Task: estimate the DFT-r2SCAN result for TaSi2C3 [P3m1].
Answer: cell length a 2.825 Å, lattice parameter c 9.547 Å, density 6.872 g/cm³, ⟨dNN⟩ 1.846 Å and shortest nearest-neighbor distance 1.500 Å

Task: estimate the DFT-r2SCAN result for Al6As5Sb [Pmm2].
Answer: cell length a 4.073 Å, cell parameter along the b axis 12.24 Å and lattice parameter c 5.751 Å